Calculated properties

amorphous InGaZnO4, Ga atom (bonded to 4 O; 3.07 Å from the defect) at an O vacancy holding one H (charge +1; as H on metal; the missing O was bonded to 1 In, 1 Ga and 1 Zn; nearest metals Zn at 2.0 Å, Ga at 2.0 Å, In at 2.5 Å, Ga at 2.7 Å and Ga at 3.1 Å); HSE06 on r²SCAN geometries (remark: such values missed their lab check; a learned potential made the glass); quadrupole coupling C_Q of ⁷¹Ga: 19.1 MHz